Simulation summary

Within DFT-LDA, orthorhombic LiMgInO3 (lithium magnesium indium oxide) (Imm2, #44) (remark: doubtful) is found to have a directional harmonic mean hole mass ⟨1/m_h*⟩⁻¹ of 1.134 m_e. Within AM05, tetragonal intermetallic Hf2NbBi (P4/mmm, #123) (remark: without LO-TO splitting) is found to have a highest-frequency Γ mode without LO–TO splitting of 197 1/cm. trigonal zirconium molybdate (P-3m1, #164) was studied in HSE06+D3(BJ), where its ΔE_f equals -2.37 eV atom⁻¹. Within r2SCAN+D3(BJ), hexagonal tungsten sulfoselenide (P-6m2, #187) (2:2 superlattice) is found to have a D_calc of 8.504 g cm⁻³, a mean NN distance of 2.467 Å, a lattice parameter a of 3.229 Å, a cell parameter along the c axis of 12.75 Å, a mean interatomic distance between selenium and its 3 nearest neighbouring atoms of 2.516 Å and a mean interatomic distance between sulfur and its 3 nearest neighbouring atoms of 2.419 Å.